According to PBEsol ΔSCF on r2SCAN+rVV10 geometries, an F atom (bonded to C) of intact adsorbed CHF3 on clean monoclinic HfO₂(001) surface (surface concentration Γ = 0.95 nm⁻²) (remark: not checked against measurements; the surface is metastable, as it has a lower form; a bond of the surface opens) has a F 1s binding energy shift relative to F bonded to C in gas-phase CHF₃ of 0.54 eV.
At the RPBE ΔSCF on r2SCAN+rVV10 geometries level, an F atom (in HF, which has no bond to the surface; bonded to H; donating an H bond to O) of reacted ClF3 (split into Cl (on Ti), 2 × F (on Ti) and HF (with H from the slab, with no bond to the surface)) on TiN(111) with a complete O monolayer at the would-be N positions and 1/3 ML of H bound to O (surface concentration Γ = 1.08 nm⁻²) (remark: not checked against measurements; an idealized termination; other products may be lower) shows a ΔEB(F 1s) + Φ(adsorbate-free surface), relative to the average over 3 F bonded to Cl in gaseous ClF₃ of -4.06 eV.
According to r2SCAN ΔSCF on r2SCAN+rVV10 geometries, an F atom (bonded to C; F-C 1.35 Å; one of 5 alike) of intact adsorbed hexafluorobutadiene on bare, unpassivated amorphous InGaZnO₄ (surface concentration Γ = 0.86 nm⁻²) (remark: not checked against measurements; one small patch, and a learned potential made the glass; a bond of the surface opens) has a F 1s CLS relative to gas-phase C₄F₆ (F bonded to C, averaged over 5 atoms) of -2.07 eV, a F 1s initial-state CLS relative to the F bonded to C in the free C₄F₆ molecule, mean of 5 such atoms of -0.91 eV and a final-state component of the F 1s core-level shift (CLS) vs. F bonded to C in gas-phase C₄F₆, mean of 5 such atoms of -1.16 eV.